Q: What does DFT (LDA) give for Cd substituting for Au in CaAu2In [Fm-3m] (1 in 16) (remark: doubtful: it includes the strain energy of another functional's geometry)?
A: The substitutional energy is 0.6 eV.

Task: estimate the PET-OMat-S (machine-learned potential) result for a Sn atom occupying an In lattice site (SnIn) (next to 6 Ag and 2 In) in Sr3Ag8In3 [C2/m] (1/6 substitution).
Answer: substitutional energy 0.0 eV

Task: estimate the DFT (r2SCAN) result for N substituting for S in Na3VO3S [R3c] (1 in 4) (remark: doubtful: two programs disagree under PBEsol).
Answer: substitutional energy 3.8 eV

Task: estimate the r2SCAN+rVV10 result for a Cd atom occupying a Ge lattice site (CdGe) in Ge2As2Te5 [P-3m1] (1/8 substitution).
Answer: substitutional energy -0.6 eV

Task: estimate the hybrid DFT (HSE06) result for Br substituting for Cl in KLiPdCl6 [P312] (1 in 36).
Answer: substitutional energy 0.2 eV

Q: What does r2SCAN+D3(BJ) give for Ag substituting for Ca (4-fold site) in Ca3SnF2 [Cmcm] (1 in 12)?
A: The substitutional energy is 3.2 eV.

Task: estimate the hybrid DFT (HSE06) result for a Se atom occupying an O lattice site (SeO) in antiperovskite Ba3SnO (1/8 substitution).
Answer: substitutional energy 2.5 eV

Task: estimate the PET-OMat-S (machine-learned potential) result for a W atom occupying a Nb lattice site (WNb) in ordered Ta0.5Nb0.5Mo3 [P4/mmm] (1/4 substitution).
Answer: substitutional energy 0.2 eV

Task: estimate the DFT (PBEsol) result for an As atom occupying a N lattice site (AsN) (site 4 of 8) in YSc6GaN8 [Pmm2] (1/16 substitution).
Answer: substitutional energy 4.6 eV

Q: What does DFT (r2SCAN) give for a Mo atom occupying a Bi lattice site (MoBi) in rhombohedral double perovskite Ba2BiTaO6 (1/4 substitution)?
A: The substitutional energy is -1.4 eV.

Q: What does DFT (r2SCAN) give for an As atom occupying a Ge lattice site (AsGe) in C38-type MnAlGe (1/8 substitution) (remark: doubtful)?
A: The substitutional energy is -0.1 eV.

Q: What does hybrid DFT (HSE06) give for a Cu atom occupying a Ni lattice site (CuNi) (next to 8 Ni and 5 Si) in IrNi3Si2 [Pmc21] (1/12 substitution)?
A: The substitutional energy is 0.6 eV.

Q: What does SCAN+rVV10 give for a P atom occupying a Ge lattice site (PGe) (site 9 of 12) in ordered Sn0.0625Ge0.75Si0.1875 [Pm] (1/24 substitution) (remark: doubtful: it includes the strain energy of another functional's geometry)?
A: The substitutional energy is 0.5 eV.

Task: estimate the r2SCAN+SOC result for a P atom occupying an As lattice site (PAs) in a sheet of SnAs (1/18 substitution).
Answer: substitutional energy 0.2 eV

Q: What does DFT (PBEsol) give for a Sn atom occupying a Mg lattice site (SnMg) in MgZrCo4 [F-43m] (1/4 substitution)?
A: The substitutional energy is -0.1 eV.

Q: What does BEEF-vdW give for a N atom occupying a C lattice site (NC) (next to 6 Ta) in Zr2Ta2MoC5 [C2/m] (1/15 substitution) (remark: doubtful: it includes the strain energy of another functional's geometry)?
A: The substitutional energy is -0.7 eV.